Calculated properties

[r2SCAN+SOC] IrPSe [Pbca]: spin-orbit-induced spin splitting in the valence band = 0.00 meV, valence-band spin-splitting coefficient α = 0.00 eV Å, energy separation of the spin-split conduction bands = 0.00 meV, linear spin-splitting coefficient of the conduction band = 0.00 eV Å
[r2SCAN+SOC] trigonal CsBiZnF6 [P-31c, No. 163]: spin-orbit-induced spin splitting in the valence band = 0.00 meV, valence-band spin-splitting coefficient α = 0.00 eV Å, energy separation of the spin-split conduction bands = 0.00 meV, linear spin-splitting coefficient of the conduction band = 0.00 eV Å